DFT results

At the scalar-relativistic MP2 level, an isolated system of one neutral magnesium atom and one neutral iridium atom (lowest electronic state found, relative to the separate atoms) (remark: not checked against measurements; lacks spin-orbit coupling, which matters here) shows an energy relative to the separated atoms at R = 1.5 Å of 11.51 eV, an energy relative to the separated atoms at R = 1.6 Å of 7.162 eV, an energy relative to the separated atoms at R = 2 Å of 0.273 eV and an energy relative to the separated atoms at R = 2.2 Å of -0.982 eV.

According to scalar-relativistic CCSD(T), an isolated system of one neutral iron atom and one neutral cadmium atom (lowest electronic state found, relative to the separate atoms) (remark: not checked against measurements; less sure, as one determinant describes the pair poorly) has an energy relative to the separated atoms at R = 0.5 Å of 1985.0 eV, an energy relative to the separated atoms at R = 1.3 Å of 42.54 eV and an energy relative to the separated atoms at R = 2.6 Å of 0.752 eV.

According to scalar-relativistic PBE0, an isolated system of one neutral yttrium atom and one neutral bismuth atom (lowest electronic state found, relative to the separate atoms) (remark: not checked against measurements) has an energy relative to the separated atoms at R = 0.35 Å of 10893.6 eV, an energy relative to the separated atoms at R = 0.4 Å of 7509.6 eV, an energy relative to the separated atoms at R = 0.45 Å of 5266.1 eV, an energy relative to the separated atoms at R = 0.5 Å of 3776.2 eV, an energy relative to the separated atoms at R = 0.6 Å of 2089.3 eV and an energy relative to the separated atoms at R = 0.7 Å of 1233.9 eV.

According to scalar-relativistic ωB97M-V, an isolated pair of neutral Y and Au atoms (lowest electronic state found, relative to the separate atoms) (remark: not checked against measurements) has an energy relative to the separated atoms at R = 0.35 Å of 10405.5 eV, an energy relative to the separated atoms at R = 0.4 Å of 7168.0 eV, an energy relative to the separated atoms at R = 0.45 Å of 5026.5 eV, an energy relative to the separated atoms at R = 0.5 Å of 3567.0 eV, an energy relative to the separated atoms at R = 0.6 Å of 1927.9 eV and an energy relative to the separated atoms at R = 0.7 Å of 1122.6 eV.

At the scalar-relativistic MP2 level, an isolated system of one neutral bromine atom and one neutral rhenium atom (lowest electronic state found, relative to the separate atoms) (remark: not checked against measurements; lacks spin-orbit coupling, which matters here) shows an energy relative to the separated atoms at R = 1.8 Å of 3.032 eV and an energy relative to the separated atoms at R = 2 Å of -0.917 eV.

According to scalar-relativistic LDA, an isolated system of one neutral helium atom and one neutral osmium atom (lowest electronic state found, relative to the separate atoms) (remark: not checked against measurements) has an energy relative to the separated atoms at R = 0.35 Å of 686.1 eV, an energy relative to the separated atoms at R = 0.4 Å of 483.7 eV, an energy relative to the separated atoms at R = 0.45 Å of 347.1 eV and an energy relative to the separated atoms at R = 0.5 Å of 252.9 eV.

According to scalar-relativistic LDA, an isolated system of one neutral helium atom and one neutral sodium atom (lowest electronic state found, relative to the separate atoms) (remark: not checked against measurements) has an energy relative to the separated atoms at R = 2 Å of 0.254 eV, an energy relative to the separated atoms at R = 2.2 Å of 0.168 eV, an energy relative to the separated atoms at R = 2.4 Å of 0.115 eV, an energy relative to the separated atoms at R = 2.6 Å of 0.078 eV, an energy relative to the separated atoms at R = 2.8 Å of 0.051 eV and an energy relative to the separated atoms at R = 3 Å of 0.032 eV.

At the scalar-relativistic ωB97M-V level, an isolated pair of neutral Nb and Hf atoms (lowest electronic state found, relative to the separate atoms) (remark: not checked against measurements) shows an energy relative to the separated atoms at R = 0.35 Å of 9915.5 eV, an energy relative to the separated atoms at R = 0.4 Å of 6794.8 eV, an energy relative to the separated atoms at R = 0.45 Å of 4770.5 eV, an energy relative to the separated atoms at R = 0.5 Å of 3365.8 eV, an energy relative to the separated atoms at R = 0.6 Å of 1756.0 eV and an energy relative to the separated atoms at R = 0.7 Å of 993.4 eV.

According to scalar-relativistic LDA, an isolated system of one neutral chromium atom and one neutral copper atom (lowest electronic state found, relative to the separate atoms) (remark: not checked against measurements) has an energy relative to the separated atoms at R = 1.2 Å of 27.00 eV, an energy relative to the separated atoms at R = 1.3 Å of 16.12 eV, an energy relative to the separated atoms at R = 1.4 Å of 9.365 eV, an energy relative to the separated atoms at R = 1.5 Å of 5.083 eV, an energy relative to the separated atoms at R = 1.6 Å of 2.329 eV and an energy relative to the separated atoms at R = 1.8 Å of -0.614 eV.

According to scalar-relativistic ωB97M-V, an isolated pair of neutral Ar and Nb atoms (lowest electronic state found, relative to the separate atoms) (remark: not checked against measurements) has an energy relative to the separated atoms at R = 1.2 Å of 58.03 eV, an energy relative to the separated atoms at R = 1.3 Å of 39.42 eV, an energy relative to the separated atoms at R = 1.4 Å of 27.03 eV, an energy relative to the separated atoms at R = 1.5 Å of 18.57 eV, an energy relative to the separated atoms at R = 1.6 Å of 12.73 eV and an energy relative to the separated atoms at R = 1.8 Å of 5.876 eV.

At the scalar-relativistic r2SCAN level, an isolated pair of neutral Cd and I atoms (lowest electronic state found, relative to the separate atoms) (remark: not checked against measurements) shows an energy relative to the separated atoms at R = 0.8 Å of 721.8 eV, an energy relative to the separated atoms at R = 0.9 Å of 461.7 eV, an energy relative to the separated atoms at R = 1 Å of 293.0 eV, an energy relative to the separated atoms at R = 1.1 Å of 186.5 eV, an energy relative to the separated atoms at R = 1.2 Å of 120.0 eV and an energy relative to the separated atoms at R = 1.3 Å of 78.11 eV.

According to scalar-relativistic Hartree-Fock, an isolated system of one neutral titanium atom and one neutral selenium atom (lowest electronic state found, relative to the separate atoms) (remark: not checked against measurements) has an energy relative to the separated atoms at R = 0.25 Å of 8076.6 eV, an energy relative to the separated atoms at R = 0.3 Å of 5263.0 eV, an energy relative to the separated atoms at R = 0.35 Å of 3635.8 eV, an energy relative to the separated atoms at R = 0.4 Å of 2571.5 eV, an energy relative to the separated atoms at R = 0.45 Å of 1792.6 eV and an energy relative to the separated atoms at R = 0.5 Å of 1284.5 eV.